Simulation summary

[the study of doping limits (r²SCAN, against HSE06's band edges)] tetragonal Sn2BeMgP4 in I-4: n-type doping limit below the CBM = 0.222 eV, EF − EV at the p-type doping limit = 0.59 eV
[r²SCAN] tetragonal Ir2FeU in P4/mmm: volumetric mass density = 17.57 g/cm³, energy relative to competing phases = 8 meV atom⁻¹, E_coh per atom = 6.60 eV/atom, N(EF) = 0.75 per eV per atom
[PBEsol] Zr4TiSiSb2 in I4/mcm: compression modulus = 131 GPa
[r²SCAN] orthorhombic Al5Ag5Y2 in Pmmm: net magnetization = 0.00 μ_B/atom